{"formula": "the fcc Ir(111) / 12.1 Cl atoms per nm² / fcc Ir(111) junction", "case": "listed from the bottom up, close-packed rows parallel, the two leads twinned", "xc": "r2SCAN meta-GGA", "remark": "an idealized interface", "average Bader charge per Cl atom in the interlayer [e]": -0.38, "minimum Cl–Ir separation [angstrom]": 2.32}
{"formula": "bcc Mo(110) / 7.1 Cl atoms per nm² / bcc W(110) junction", "case": "lowest layer listed first, strain within 0.3%, close-packed rows parallel", "xc": "r2SCAN meta-GGA", "remark": "an idealized interface; a lower structure may exist", "average Bader charge per Cl atom in the interlayer [e]": -0.74, "minimum Cl–Mo separation [angstrom]": 2.37}
{"formula": "(111)-oriented CoSi2–Cl–CoSi2 sandwich with Si-terminated CaF2-structure leads and 3.3 interlayer atoms per nm²", "case": "stacking from bottom to top, close-packed rows parallel, leads aligned", "xc": "r2SCAN meta-GGA", "remark": "an idealized interface; a lower structure may exist", "average Bader charge per Cl atom in the interlayer [e]": -0.59, "minimum Cl–Si separation [angstrom]": 2.46, "minimum Cl–Co separation [angstrom]": 2.27}
{"formula": "fcc Rh(111)/Cl (7.1 atoms/nm²)/fcc Rh(111) interface", "case": "bottom layer first, close-packed rows kept parallel, leads in twinned orientation", "xc": "r2SCAN meta-GGA", "remark": "an idealized interface", "average Bader charge per Cl atom in the interlayer [e]": -0.41, "minimum Cl–Rh separation [angstrom]": 2.32}
{"formula": "12.1 Cl atoms per nm² between two CsCl-type NiAl(110) crystals", "case": "bottom-up layer sequence, 0° between close-packed rows", "xc": "r2SCAN meta-GGA", "remark": "an idealized interface; a lower structure may exist", "average Bader charge per Cl atom in the interlayer [e]": -0.80, "minimum Cl–Al separation [angstrom]": 2.21, "minimum Cl–Ni separation [angstrom]": 2.34}
{"formula": "12.7 Cl atoms per nm² between two CsCl-type RuAl(110) crystals", "case": "bottom-up layer sequence, 0° between close-packed rows", "xc": "r2SCAN meta-GGA", "remark": "an idealized interface", "average Bader charge per Cl atom in the interlayer [e]": -0.65, "minimum Cl–Al separation [angstrom]": 2.33, "minimum Cl–Ru separation [angstrom]": 2.48}
{"formula": "interlayer of chlorine (7.3 atoms/nm²) sandwiched between two (001) surfaces of C49-type ZrSi2", "case": "bottom-up layer sequence, 0° between close-packed rows", "xc": "r2SCAN meta-GGA", "remark": "an idealized interface; a lower structure may exist", "average Bader charge per Cl atom in the interlayer [e]": -0.71, "minimum Cl–Si separation [angstrom]": 3.40, "minimum Cl–Zr separation [angstrom]": 2.45}